At the r2SCAN+rVV10 level, a vacuum-separated HfO2 (210) slab containing 7 cation planes and constructed from the antipolar orthorhombic structure (space group Pbca) (indices in the a, b, c = 10.0, 5.2, 5.0 Å setting, adsorbate-free) (remark: not checked against measurements) shows a mean bond length of O bound to 2 cations (at the face with the lower vacuum level) of 1.99 Å, a mean Bader charge of O bound to 2 cations (at the face with the lower vacuum level) of -1.25 e, a mean bond length of O bound to 3 cations (at the face with the lower vacuum level) of 2.10 Å and a mean Bader charge of O bound to 3 cations (at the face with the lower vacuum level) of -1.31 e. At the rev-vdW-DF2 level, COOH(ads) on Ru(0001) with an initial EtCp coverage of 1.3 per nm² (slab cell with a surface area of 1.59 nm²) (remark: this method missed its lab check on clean surfaces) shows a formation energy (against H2O(g), CH4(g) and H2(g)) of 0.88 eV. According to RPBE//r2SCAN+rVV10, the etch step (*Si)2(*SiF)SiF + HF(g) → (*Si)(*SiF)SiF2 + *SiH (HF breaking the Si-Si back bond; doped with As; As in place of a subsurface Si, two bonds from the site) on Si(100)-(2×1), with one F on each dimer atom (1.18 nm² cell) (remark: r2SCAN+rVV10 missed its lab check on barriers; a state is metallic, and so sensitive to the k-mesh; for very heavy doping, and the dopant's effect is uncertain by about 0.1 eV) has an activation barrier (from the adsorbed state) of 1.58 eV, a transition-state energy (relative to the separated reactants) of 1.56 eV and a reverse barrier of 1.77 eV. At the LAK on r2SCAN geometries level, an In atom (bonded to 5 O; 2.67 Å from the defect) at an O vacancy holding two H (charge +2; as one H on metal and a hydroxyl; the missing O was bonded to 2 In and 1 Ga; nearest metals Ga at 1.8 Å, In at 2.4 Å, Zn at 2.9 Å, In at 3.0 Å and In at 3.7 Å) in amorphous phase of InGaZnO4 (270 K/ps quench) (remark: such values missed their lab check, which had only other elements; a learned potential made the glass; the sign means little, as η is near 1) shows a quadrupole coupling C_Q of ¹¹⁵In of 162 MHz. According to PBE0-D3(BJ), the gas-phase reaction Ba(OiPr)2 → Ba(OiPr) + OiPr (remark: not checked against measurements) has a bond dissociation enthalpy at 298 K of 372.9 kJ/mol and a reaction entropy at 298 K and 1 bar of 156 J/(mol K). At the HSE level, interstitial N next to interstitial O in 4H-SiC in P63mc (4H polytype, charge 0, spin 1/2, about Cs symmetry, nucleus: Si with 1 O at 1.81 Å, 1 N at 1.83 Å and 3 C at 1.88 to 1.92 Å, 1.83 Å from the atom with the most spin) (remark: this charge is never the stable one; the isotropic part lacks core polarization) shows a principal ²⁹Si hyperfine value (smallest in size) of 19.5 MHz, a principal ²⁹Si hyperfine value (middle in size) of 19.8 MHz and a principal ²⁹Si hyperfine value (largest in size) of 22.3 MHz. At the r2SCAN on HSE06 geometries level, the Ge_{Si}-C_{O} complex in α-quartz silica in P3221, No. 154 (charge 0, spin 1, about C1 symmetry, nucleus: O with 2 Si at 1.61 to 1.62 Å, 2.75 Å from the atom with the most spin) shows a quadrupole coupling eQVzz/h of ¹⁷O of -4.85 MHz and a net spin on the atom (in its Voronoi cell) of 0.035 electrons. At the optB86b-vdW level, 1L HfSe2 on 1L ZrSe2 with parallel alignment and AbC-AbC stacking order (anion positions in capital letters, lowest plane first, strained to remove the lattice mismatch) (remark: not checked against measurements; sensitive to the choice of valence shells) shows an interlayer spacing between the facing atomic planes of 2.996 Å. According to optB88-vdW//rev-vdW-DF2, cleavage of hydrogen from surface-bound CH2NH2, with CHNH2 and H both staying adsorbed, on Mo3Si(110) terminated by silicon (remark: the same calculation in rev-vdW-DF2 missed its lab check) has an activation barrier from the adsorbed reactant of 0.96 eV. At the B2GP-PLYP-D3(BJ)//ωB97X-D3(BJ) level, the gas-phase dissociative ionization e⁻ + AlH(NMe2) → Al(NMe2)⁺ + H + 2 e⁻ (remark: not checked against measurements) shows a thermochemical threshold energy at 0 K of 9.53 eV. At the PBEsol on r2SCAN geometries level, the I1 stacking fault on (0001) in Re in P63/mmc (under 3% compressive strain along the plane's normal, counting the work against that constant stress) (remark: not checked against measurements) shows a fault energy of 58.6 mJ/m². At the r2SCAN+rVV10 level, tetragonal (P42/nmc) HfO2 with Sc on 6.25% of the cation sites and compensating vacancies on 1.56% of the O sites (clamped to the polar phase's (001) plane at 0% biaxial strain, in its own lowest orientation, one quasi-random Hf30Sc2O63 cell) (remark: the tetragonal cell is distorted, and is tetragonal only on average) shows a mean Born effective charge of Sc of 3.86 e, a mean Born effective charge of Hf of 5.19 e and a mean Born effective charge of O of -2.59 e. According to GGA-PBEsol, TiP-type zirconium monoarsenide (geometry optimized at the r²SCAN level) has a ballistic conductance per area (across the (0001) plane) of 0.215 ×10¹⁵ S/m², a ballistic conductance per area (across the (10-10) plane) of 0.284 ×10¹⁵ S/m², a ballistic conductance per area (across the (11-20) plane) of 0.289 ×10¹⁵ S/m² and a ballistic conductance per area (across the (10-11) plane) of 0.281 ×10¹⁵ S/m². According to ωB97M-V//ωB97X-D3(BJ), the gas-phase dissociative ionization e⁻ + Hf(NMe2)2(OMe) → Hf(NMe2)2 + OCH3⁺ (rearranged) + 2 e⁻ (remark: not checked against measurements) has a thermochemical threshold energy at 0 K of 12.00 eV. According to r2SCAN+rVV10//rev-vdW-DF2, the reaction Ta(CH3O)5* → Ta(CH3O)4* + CH3O* on Al-terminated Al3Ta(110) (remark: this method puts whole depositions too far uphill) has a reaction energy (each species adsorbed separately) of -0.06 eV. At the ωB97M-V/C-PCM//B3LYP-D4 level, the aqueous cleavage of the Si-H bond of Si(BH3⁻)(SiH3)(OH)-H (a cluster model of silicon with boron) by water (adduct-free direct route in pure H₂O, 3 explicit waters in addition to the reactants) (remark: this method missed its lab check) shows a Gibbs energy of the reactant complex relative to the separated reactants (25 °C) of 18.7 kJ/mol, a Gibbs energy of the transition state relative to the separated reactants (Si-O forms, Si-H breaks and 3 H transfers, 25 °C) of 152.9 kJ/mol and a Gibbs energy of the product complex relative to the separated reactants (25 °C) of -63.4 kJ/mol. According to HSE, the V_{In}-F_{O} complex in bixbyite indium oxide (charge -1, spin 1/2, on the In site with 6 O at a mean 2.19 Å, about C1 symmetry, nucleus: In with 6 O at 2.11 to 2.27 Å, 2.27 Å from the atom with the most spin) (remark: this charge is never the stable one) has a net spin on the atom (in its Voronoi cell) of -0.006 electrons, a net s spin on the atom (in its PAW sphere) of -0.003 electrons, a net p spin on the atom (in its PAW sphere) of -0.005 electrons and a net d spin on the atom (in its PAW sphere) of -0.001 electrons. At the r2SCAN-D4//ωB97X-D3(BJ) level, the removal of one hydrogen atom from an isolated YH2(OH) molecule to leave YH(OH) (remark: not checked against measurements) shows a bond dissociation energy at 0 K of 2.88 eV. At the ωB97M-V//ωB97X-D3(BJ) level, gaseous Co(OAc)2 (name: bis(acetato)cobalt) shows a change in the anion's energy on relaxing from the neutral's geometry (the anion is rearranged) of -0.77 eV. At the scalar-relativistic r2SCAN level, an isolated Na⁰–Pd⁰ atom pair (lowest electronic state identified) shows a highest occupied orbital energy (0.5 Å apart) of -4.75 eV, a highest occupied orbital energy (0.6 Å apart) of -5.48 eV, a highest occupied orbital energy (0.7 Å apart) of -4.56 eV, a highest occupied orbital energy (0.8 Å apart) of -3.62 eV, a highest occupied orbital energy (0.9 Å apart) of -3.02 eV and a highest occupied orbital energy (1 Å apart) of -2.78 eV. According to LC-ωPBE-D3(BJ)/SMD//B3LYP-D4, the aqueous oxidation of the Si-Si bond of Si(OSiH3)3-SiH3 (a cluster model of silicon under its native oxide) by peracetic acid (3 further explicit waters, etchant at 1 mol/L, multistep oxidation) (remark: this method missed its lab check; the change with temperature is unreliable) has a log10 of the Eyring rate per bond in s⁻¹ (80 °C, 1 mol/L of etchant) of -3.8. At the r2SCAN+rVV10 level, AlCl3 adsorbed on diamond(111), with one H on each top C atom (coverage 1.14 per nm², intact) (remark: not checked against measurements; counts from the monomer, though the vapour can be largely dimers) shows an adsorption energy (negative if bound) of -0.47 eV. At the r2SCAN+rVV10 level, oxygen-deficient ferroelectric o-phase ZrO2 (Pca2_1), uncompensated, O-site vacancy fraction 1.56% ((111) layer strained +2% along both in-plane axes, Zr32O63 cell, single ferroelectric domain, long axis labeled 1, polarized along axis 3 relative to the fluorite structure) shows a clamped-ion piezoelectric constant e33 of 0.65 C/m², an internal-strain part of the piezoelectric constant e33 of -2.45 C/m² and a clamped-ion elastic constant C33 of 401 GPa. At the HSE06 on r2SCAN+rVV10 geometries level, calcium- and tantalum-codoped wurtzite AlN, with 16.7% and 8.33% of cation sites occupied, respectively (no applied stress, one quasirandom Al36Ca8Ta4N48 supercell, single-domain homogeneous reversal by way of the h-BN-type structure) shows a theoretical band gap (at the transition state) of 1.97 eV.